Calculated properties

compound & case & theory & remark & harmonic vibrational frequency [cm-1] \\
\hline
Si(110) covered with hydrogen except at the reacting site & band of the Si-H stretch of SiH bonded to two Cl and Ge (one mode per cell) at the reacting site after the step SiH2Cl2(g) → SiHCl2* + H* (at two bonded surface atoms (bare Ge and bare Ge)), 1.3 nm² cell & GGA-PBEsol & the product may have lower forms & 2163 \\